## low-density amorphous InGaZnO4 (5.24 g/cm³), O atom (bonded to 2 Ga and 1 Zn; 3.39 Å from the defect) at interstitial H (charge -1; as a hydroxyl; nearest metals Ga at 2.6 Å, In at 2.7 Å, In at 2.7 Å, In at 2.9 Å and Zn at 3.0 Å)
LAK on r2SCAN geometries results
remark: such values missed their lab check; a learned potential made the glass; metals trap two of the electrons, and in HSE06 such forms are almost never as stable as charge +1; includes a lasting rearrangement of the glass
NQCC C_Q for ¹⁷O: 4.88 MHz

## In-Ga-O in the amorphous phase (In:Ga at. ratio 1:1), O atom (bonded to 1 In and 2 Ga; to 2 In and 2 Ga without the defect; 2.81 Å from the defect) at an O vacancy holding one H (charge +1; as H on metal; the missing O was bonded to 2 In and 1 Ga; nearest metals Ga at 1.7 Å, In at 2.1 Å, In at 2.8 Å, Ga at 3.1 Å and Ga at 3.2 Å)
HSE06 on r2SCAN geometries results
remark: such values missed their lab check; a learned potential made the glass
NQCC C_Q for ¹⁷O: 5.12 MHz

## amorphous In-Ga-Zn oxide (In:Ga:Zn = 3:1:2), O atom (bonded to 2 In and 1 Ga; 1.80 Å from the defect) at interstitial H (charge +1; as a hydroxyl; nearest metals Zn at 2.4 Å, In at 2.5 Å, In at 2.7 Å, Ga at 3.0 Å and In at 3.0 Å)
LAK on r2SCAN geometries results
remark: such values missed their lab check; a learned potential made the glass
NQCC C_Q for ¹⁷O: 3.50 MHz

## amorphous In-Ga-Zn oxide (In:Ga:Zn = 5:1:3), O atom (bonded to 3 In and 1 Ga at 1.85 to 2.34 Å), defect-free, quenched sample 1
r2SCAN with semicore states results
remark: such values missed their lab check; a learned potential made the glass
NQCC C_Q for ¹⁷O: 2.51 MHz